r²SCAN gives Ti12CuSn3 (space group Pmmm, orthorhombic) a mean atomic volume of 17 Å³ per atom.
r²SCAN gives Ca2Pd2Zn15 (space group R-3m, rhombohedral) a mean atomic volume of 16 Å³ per atom.
r2SCAN+U gives CsRb2NpBr6 (space group P2_1/c, monoclinic) a mean atomic volume of 43 Å³ per atom.
r²SCAN predicts that Ti2Rh2Cu2InAl (space group P-4m2, tetragonal) has a mean atomic volume of 15 Å³ per atom.
r²SCAN predicts that ScTiSnN (space group P6_3mc, hexagonal) has a mean atomic volume of 16 Å³ per atom.
r²SCAN gives LiY2Ir (space group Fm-3m) a mean atomic volume of 21 Å³ per atom.
r²SCAN gives Ca3Np2PuN6 (space group C2/m, monoclinic) a mean atomic volume of 15 Å³ per atom.
r²SCAN predicts that LaY12In3 (space group P4/mmm, tetragonal) has a mean atomic volume of 30 Å³ per atom.